Computed values

According to r²SCAN, TaC in contact with InGaP<sub>2</sub>(001) has a specific interface energy γ<sub>i</sub> of 0.99 J/m².

According to r²SCAN, a crystalline NbTiC<sub>2</sub>/a-ZrO<sub>2</sub> stack (remark: a learned potential made the glass) has an electrode work function (WF) after interface cleavage of 3.544 eV and a W<sub>sep</sub> (unrelaxed) of 1.626 J/m².

At the r²SCAN+rVV10 level, Cu(111)/Sr-terminated SrZrO<sub>3</sub>(101) shows a film–substrate separation of 2.42 Å.

According to r²SCAN, MnSb on amorphous Al2O3 (remark: a learned potential made the glass; this method failed a lab check: effective work function on HfO₂) has an effective work function of 4.810 eV.

According to r²SCAN with HSE06 band edges, PdSn in contact with InAlP<sub>2</sub>(110) (remark: this method failed its lab check) has an n-type SBH of 1.19 eV and a p-type SBH of 1.05 eV.

At the r²SCAN+rVV10 with HSE06 band edges level, the NiSi<sub>2</sub>(111)/1L WSSe (Se side down) contact (remark: this method failed a lab check: a barrier's change between two contacts, against spectra) shows an n-type SBH of 1.066 eV and a p-type SBH of 0.864 eV.

According to r²SCAN, VSi<sub>2</sub> in contact with ZnO(000-1) has a specific interface energy γ<sub>i</sub> of 1.33 J/m².

According to r²SCAN+rVV10, cubic InSb(111)A on top of rhombohedral MgB<sub>9</sub>N(0001) has a W<sub>sep</sub> of 1.23 J/m², a shortest nearest-neighbor distance across the interface of 2.26 Å and a dipole potential step across the interface of -0.47 eV.

At the r²SCAN+rVV10 with HSE06 band edges level, R-3m RbDyO2(0001) on P42/mnm TiO2(100) (remark: 4f levels left out) shows an E<sub>v</sub>(RbDyO<sub>2</sub>) - E<sub>v</sub>(TiO<sub>2</sub>) of 2.33 eV and an E<sub>c</sub>(RbDyO<sub>2</sub>) - E<sub>c</sub>(TiO<sub>2</sub>) of 3.99 eV.

At the r²SCAN+rVV10 with HSE06 band edges level, Heusler Co<sub>2</sub>MnSn(111) on top of trigonal Ac<sub>2</sub>O<sub>3</sub>(0001) (remark: this method failed a lab check: a barrier's change between two metals on one substrate) shows an n-type SBH of 1.49 eV and a p-type SBH of 3.39 eV.

According to HSE06 + spin-orbit coupling, the ZnSe<sub>0.75</sub>Te<sub>0.25</sub>–In<sub>0.5625</sub>Ga<sub>0.4375</sub>As<sub>0.375</sub>P<sub>0.625</sub> heterointerface grown on Ge(110) has an E<sub>v</sub>(ZnSe<sub>0.75</sub>Te<sub>0.25</sub>) - E<sub>v</sub>(In<sub>0.5625</sub>Ga<sub>0.4375</sub>As<sub>0.375</sub>P<sub>0.625</sub>) of -0.331 eV, a theoretical bandgap of ZnSe<sub>0.75</sub>Te<sub>0.25</sub> of 1.953 eV and a theoretical bandgap of In<sub>0.5625</sub>Ga<sub>0.4375</sub>As<sub>0.375</sub>P<sub>0.625</sub> of 1.382 eV.

At the HSE06 level, (0001)-oriented Er<sub>3</sub>Si<sub>5</sub> contact on (111)-oriented silicon, with germanium substituted for silicon at the interface (1.3 x 10^14 cm^-2) (remark: an idealized interface; the same calculation in r2SCAN failed its lab check) shows an energy with respect to the main interfacial site when replacing Si in the silicon interior of 0.14 eV, a relative energy (Si site in the 3rd Si atomic layer vs. main interface site) of 0.15 eV, a substitutional impurity energy in the first atomic plane of silicon, referenced to the principal interfacial site of 0.00 eV, an E<sub>rel</sub> (Si site, Er<sub>3</sub>Si<sub>5</sub> atomic layer 2, main interface site = 0) of 0.00 eV and an E(Si site, bulk Er<sub>3</sub>Si<sub>5</sub>) − E(main interface site) of 0.00 eV.